[Mg(NH₂OH)(H₂O)₅]²⁺ in aqueous solution, octahedral, singlet, ligand bound by 1 O on N, protonated at amine N; ligand, in any protonation state: hydroxylamine
functional: B3LYP-D4/C-PCM with no outer waters
bond length from Mg to the ligand's O on N: 2.021 Å
shortest bond length from Mg to water: 2.090 Å
longest bond length from Mg to water: 2.114 Å